Computed values

1. FeMo2W (Cmm2): r2SCAN states at the Fermi level 0.53 per eV per atom
2. IrNi3 (Imm2): r2SCAN states at the Fermi level 1.31 per eV per atom
3. Ca4Pd3 (C2/c): r2SCAN states at the Fermi level 0.46 per eV per atom
4. Bi4Pd3PtSr2 (P-4m2): r2SCAN+rVV10 states at the Fermi level 0.45 per eV per atom
5. BaBiSnZn2 (P4/nmm): r2SCAN+rVV10 states at the Fermi level 0.25 per eV per atom
6. Ge2La2Tl (P4/mbm): r2SCAN states at the Fermi level 0.41 per eV per atom
7. La2MgS3 (P-3m1): r2SCAN states at the Fermi level 0.27 per eV per atom
8. Pd7Zn (Fm-3m): r2SCAN states at the Fermi level 1.36 per eV per atom
9. Bi4Sc5 (I4/m): r2SCAN+rVV10 states at the Fermi level 0.48 per eV per atom
10. IrRhVZn (F-43m): r2SCAN states at the Fermi level 0.85 per eV per atom
11. AuGa3Sc4 (P4/mmm): r2SCAN states at the Fermi level 0.53 per eV per atom
12. Pt9Sc2Zn (P4/mmm): r2SCAN states at the Fermi level 0.76 per eV per atom